Computed values

compound & symmetry & functional & remark & result \\
\hline
ZrAuAl & F-43m & r²SCAN & - & shear modulus (Hill average) 60.11 GPa; Young's modulus (Hill average) 155.8 GPa; elastic constant C11 193.6 GPa; elastic constant C12 94.42 GPa; elastic constant C44 68.34 GPa; Poisson's ratio (Hill average) 0.296 \\
Pd$_{5}$Ni & C2/m & SevenNet-0 (machine-learned potential) & - & shear modulus (Hill average) 48.79 GPa; Young's modulus (Hill average) 134.3 GPa; Poisson's ratio (Hill average) 0.376; longitudinal speed of sound in a polycrystal 4.715 km/s; transverse speed of sound in a polycrystal 2.100 km/s; elastic Debye temperature 287.5 K \\
Sr$_{3}$Cd$_{2}$P$_{4}$ & C2/m & PET-OMat-S+D3(BJ) (machine-learned potential) & - & shear modulus (Hill average) 35.03 GPa; Young's modulus (Hill average) 86.25 GPa; Poisson's ratio (Hill average) 0.231; longitudinal speed of sound in a polycrystal 4.619 km/s; transverse speed of sound in a polycrystal 2.732 km/s; elastic Debye temperature 312.2 K \\
Y$_{5}$Cu$_{4}$Ga & P4/mmm & PET-MAD-S 1.6 (machine-learned potential) & - & shear modulus (Hill average) 31.74 GPa; Young's modulus (Hill average) 82.42 GPa; elastic constant C11 109.2 GPa; elastic constant C12 46.35 GPa; elastic constant C13 47.92 GPa; elastic constant C33 109.7 GPa \\
Ti$_{2}$Fe$_{3}$Pt$_{4}$ & C2/m & MACE-MPA-0 (machine-learned potential) & - & shear modulus (Hill average) 78.71 GPa; Young's modulus (Hill average) 207.4 GPa; Poisson's ratio (Hill average) 0.318; longitudinal speed of sound in a polycrystal 4.707 km/s; transverse speed of sound in a polycrystal 2.433 km/s; elastic Debye temperature 332.7 K \\
CdPtGe & Pnma & PET-OMAD-S (machine-learned potential) & doubtful: it relaxed to a cell whose proportions differ from the given one's by over 8% & shear modulus (Hill average) 27.80 GPa; Young's modulus (Hill average) 77.37 GPa; highest zone-centre vibration of the computed cell 204.9 cm⁻¹; Poisson's ratio (Hill average) 0.392; longitudinal speed of sound in a polycrystal 3.595 km/s; transverse speed of sound in a polycrystal 1.517 km/s \\
MgAlGaSe$_{2}$Te$_{2}$ & C2 & HSE06 & - & shear modulus (Hill average) 18.57 GPa; Young's modulus (Hill average) 47.84 GPa; energy of mixing from MgGa2Se2Te2 and MgAl2Se2Te2 in the C2 structure 0.756 meV/atom; Poisson's ratio (Hill average) 0.288; longitudinal speed of sound in a polycrystal 3.783 km/s; transverse speed of sound in a polycrystal 2.063 km/s \\
Co$_{4}$AlSi$_{3}$Ge$_{4}$ & I$\bar{4}$2m & PET-OMat-S (machine-learned potential) & - & shear modulus (Hill average) 46.81 GPa; Young's modulus (Hill average) 125.4 GPa; highest zone-centre vibration of the computed cell 330.1 cm⁻¹; energy of mixing from CoSiGe and CoAlGe in the P4/nmm structure -8.718 meV/atom; Poisson's ratio (Hill average) 0.340; longitudinal speed of sound in a polycrystal 5.576 km/s \\
Pt2AuAg8 & C2/m & EAM (force field) & - & shear modulus (Hill average) 37.17 GPa; Young's modulus (Hill average) 101.2 GPa; Poisson's ratio (Hill average) 0.361; longitudinal speed of sound in a polycrystal 3.564 km/s; transverse speed of sound in a polycrystal 1.663 km/s; elastic Debye temperature 219.9 K \\
Na$_{4}$NiPtSe$_{4}$ & Cm & MACE-MPA-0 (machine-learned potential) & - & shear modulus (Hill average) 12.34 GPa; Young's modulus (Hill average) 32.97 GPa; highest zone-centre vibration of the computed cell 265.6 cm⁻¹; energy of mixing from Na2PtSe2 and Na2NiSe2 in the Cmc21 structure 4.292 meV/atom; Poisson's ratio (Hill average) 0.336; longitudinal speed of sound in a polycrystal 3.188 km/s \\
Ta$_{5}$TiFe$_{2}$ & P$\bar{4}$m2 & MACE-MPA-0 (machine-learned potential) & - & shear modulus (Hill average) 47.40 GPa; Young's modulus (Hill average) 128.3 GPa; highest zone-centre vibration of the computed cell 142.8 cm⁻¹; energy of mixing from Ta3Fe and Ti3Fe in the Pm-3n structure -1.474 meV/atom; Poisson's ratio (Hill average) 0.353; longitudinal speed of sound in a polycrystal 3.881 km/s \\
Pd$_{8}$SnPb$_{3}$ & Pm & PET-MAD-S 1.6 (machine-learned potential) & - & shear modulus (Hill average) 19.99 GPa; Young's modulus (Hill average) 56.46 GPa; highest zone-centre vibration of the computed cell 174.2 cm⁻¹; energy of mixing from Pd2Sn and Pd2Pb in the Pnma structure 4.339 meV/atom; Poisson's ratio (Hill average) 0.412; longitudinal speed of sound in a polycrystal 3.282 km/s \\
LaYBi$_{2}$ & R$\bar{3}$m & PET-OMat-S (machine-learned potential) & - & shear modulus (Hill average) 23.62 GPa; Young's modulus (Hill average) 60.96 GPa; elastic constant C11 79.46 GPa; elastic constant C12 28.15 GPa; elastic constant C13 38.98 GPa; elastic constant C33 65.73 GPa \\
CuAu-ordered copper indium disulfide & P$\bar{4}$m2 & PET-OMAD-S (machine-learned potential) & - & shear modulus (Hill average) 23.48 GPa; Young's modulus (Hill average) 63.62 GPa; elastic constant C11 118.3 GPa; elastic constant C12 39.96 GPa; elastic constant C13 62.59 GPa; elastic constant C33 89.72 GPa \\
Fe$_{7}$Co & Fmmm & EAM (force field) & - & shear modulus (Hill average) 27.58 GPa; Young's modulus (Hill average) 76.52 GPa; Poisson's ratio (Hill average) 0.387; longitudinal speed of sound in a polycrystal 4.336 km/s; transverse speed of sound in a polycrystal 1.860 km/s; elastic Debye temperature 275.6 K \\
Lu$_{2}$MoO$_{6}$ & I$\bar{4}$2m & PET-MAD-S 1.6 (machine-learned potential) & - & shear modulus (Hill average) 44.82 GPa; Young's modulus (Hill average) 121.0 GPa; elastic constant C11 167.3 GPa; elastic constant C12 123.8 GPa; elastic constant C13 100.7 GPa; elastic constant C33 229.9 GPa \\
TiTa2NbC4 & P4mm & PET-OMAD-S (machine-learned potential) & - & shear modulus (Hill average) 162.0 GPa; Young's modulus (Hill average) 409.1 GPa; elastic constant C11 494.6 GPa; elastic constant C12 245.7 GPa; elastic constant C13 123.8 GPa; elastic constant C33 608.8 GPa \\
KNaSrCaBr$_{6}$ & R3 & PET-OMAD-S (machine-learned potential) & - & shear modulus (Hill average) 6.63 GPa; Young's modulus (Hill average) 17.92 GPa; elastic constant C11 29.35 GPa; elastic constant C12 16.91 GPa; elastic constant C13 16.45 GPa; elastic constant C33 23.39 GPa \\
Ti$_{3}$MoC$_{3}$ & Cmcm & PET-OMAD-S (machine-learned potential) & - & shear modulus (Hill average) 158.4 GPa; Young's modulus (Hill average) 387.0 GPa; Poisson's ratio (Hill average) 0.221; longitudinal speed of sound in a polycrystal 8.630 km/s; transverse speed of sound in a polycrystal 5.164 km/s; elastic Debye temperature 764.9 K \\
FeNiPt5 & Imm2 & EAM (force field) & - & shear modulus (Hill average) 67.90 GPa; Young's modulus (Hill average) 187.3 GPa; highest zone-centre vibration of the computed cell 212.8 cm⁻¹; energy of mixing from FeNi6 and FePt6 in the Immm structure -97.11 meV/atom; Poisson's ratio (Hill average) 0.379; longitudinal speed of sound in a polycrystal 4.303 km/s \\
Co$_{2}$AgAl$_{3}$ & P4/mmm & SevenNet-l3i5 (machine-learned potential) & - & shear modulus (Hill average) 33.69 GPa; Young's modulus (Hill average) 92.26 GPa; elastic constant C11 196.8 GPa; elastic constant C12 116.0 GPa; elastic constant C13 90.50 GPa; elastic constant C33 122.1 GPa \\
AgCu$_{6}$ & R$\bar{3}$ & PET-MAD-S 1.6 (machine-learned potential) & - & shear modulus (Hill average) 42.38 GPa; Young's modulus (Hill average) 114.3 GPa; elastic constant C11 201.4 GPa; elastic constant C12 98.34 GPa; elastic constant C13 80.00 GPa; elastic constant C33 217.4 GPa \\
Sc$_{3}$RhPd$_{2}$Ga$_{3}$ & P$\bar{6}$2m & SevenNet-0 (machine-learned potential) & - & shear modulus (Hill average) 25.18 GPa; Young's modulus (Hill average) 70.36 GPa; elastic constant C11 159.8 GPa; elastic constant C12 112.2 GPa; elastic constant C13 100.5 GPa; elastic constant C33 113.1 GPa \\
La6IrSn2 & P-62m & PET-OMat-S (machine-learned potential) & - & shear modulus (Hill average) 13.91 GPa; Young's modulus (Hill average) 38.02 GPa; elastic constant C11 64.96 GPa; elastic constant C12 36.17 GPa; elastic constant C13 43.11 GPa; elastic constant C33 54.82 GPa \\
TaNb$_{3}$Ru$_{12}$ & Im$\bar{3}$m & PET-MAD-S 1.6 (machine-learned potential) & - & shear modulus (Hill average) 88.49 GPa; Young's modulus (Hill average) 236.6 GPa; highest zone-centre vibration of the computed cell 211.6 cm⁻¹; energy of mixing from NbRu3 and TaRu3 in the Pm-3m structure -1.721 meV/atom; Poisson's ratio (Hill average) 0.337; longitudinal speed of sound in a polycrystal 5.488 km/s \\
Co$_{7}$Pt & Fm$\bar{3}$m & MEAM (force field) & - & shear modulus (Hill average) 86.17 GPa; Young's modulus (Hill average) 228.0 GPa; elastic constant C11 305.7 GPa; elastic constant C12 168.5 GPa; elastic constant C44 100.4 GPa; highest zone-centre vibration of the computed cell 252.8 cm⁻¹ \\
TiIr$_{2}$ & Fd$\bar{3}$m & MACE-MPA-0 (machine-learned potential) & - & shear modulus (Hill average) 85.49 GPa; Young's modulus (Hill average) 227.8 GPa; elastic constant C11 304.6 GPa; elastic constant C12 186.8 GPa; elastic constant C44 109.7 GPa; highest zone-centre vibration of the computed cell 294.8 cm⁻¹ \\
Mg$_{2}$Zn$_{3}$S$_{5}$ & C2 & r²SCAN & - & shear modulus (Hill average) 28.15 GPa; Young's modulus (Hill average) 74.51 GPa; Poisson's ratio (Hill average) 0.323; longitudinal speed of sound in a polycrystal 5.771 km/s; transverse speed of sound in a polycrystal 2.950 km/s; elastic Debye temperature 357.8 K \\
Zn$_{2}$ZrF$_{8}$ & C2/m & PET-MAD-S 1.6 (machine-learned potential) & - & shear modulus (Hill average) 27.01 GPa; Young's modulus (Hill average) 71.77 GPa; Poisson's ratio (Hill average) 0.329; longitudinal speed of sound in a polycrystal 4.883 km/s; transverse speed of sound in a polycrystal 2.467 km/s; elastic Debye temperature 352.7 K \\
Ag$_{4}$CuIn & Amm2 & PET-MAD-S 1.6 (machine-learned potential) & - & shear modulus (Hill average) 25.64 GPa; Young's modulus (Hill average) 69.80 GPa; Poisson's ratio (Hill average) 0.361; longitudinal speed of sound in a polycrystal 3.467 km/s; transverse speed of sound in a polycrystal 1.617 km/s; elastic Debye temperature 210.0 K \\
TiTaN & P3m1 & PET-OMAD-S (machine-learned potential) & - & shear modulus (Hill average) 99.59 GPa; Young's modulus (Hill average) 259.2 GPa; elastic constant C11 386.5 GPa; elastic constant C12 120.8 GPa; elastic constant C13 144.2 GPa; elastic constant C33 366.1 GPa \\
Ta$_{4}$GaTeSe$_{3}$S$_{4}$ & R3m & PET-MAD-S 1.6 (machine-learned potential) & - & shear modulus (Hill average) 27.10 GPa; Young's modulus (Hill average) 71.13 GPa; highest zone-centre vibration of the computed cell 376.9 cm⁻¹; Poisson's ratio (Hill average) 0.312; longitudinal speed of sound in a polycrystal 3.660 km/s; transverse speed of sound in a polycrystal 1.911 km/s \\